DFT results

formula  symmetry  system  theory  result
Au2CaSe4  I41/a  under an applied pressure of 1 GPa  r2SCAN-L  calculated bandgap energy 0.32 eV
Al2YLaO6  P-3m1  -  WC  effective mass of electrons 0.39 m₀
Sn2Pb3MgS6  P3m1  -0.5% biaxial strain parallel to (0001)  PBE0  calculated bandgap energy 0.78 eV
Ni4Ta3  I4/mmm  -0.8% biaxial strain parallel to (110)  DFT (r2SCAN)  DOS within ~0.2 eV of EF 0.461 states/eV per atom; energy difference ΔE with respect to the unstrained lattice 2.434 meV per atom; mean biaxial stress (tension positive) -3.674 GPa
Al2Cu2PtRu  Fmm2  -  PET-OMAD-S (machine-learned potential)  average volume per atom 13.7 Å³/atom
SiGeS4  P1  -  DFT (r2SCAN)  effective mass of electrons 1.36 m₀
CdMgSe2  I-42d  -  DFT (r2SCAN)  C33 64.07 GPa; C44 24.15 GPa; ν_VRH 0.354; longitudinal acoustic velocity (polycrystalline average) 4.050 km s⁻¹; vt (polycrystal) 1.925 km s⁻¹; Debye temperature from elastic constants 213.7 K
MoTaSi3C5  P3m1  -  PET-OMat-S (machine-learned potential)  B0 197 GPa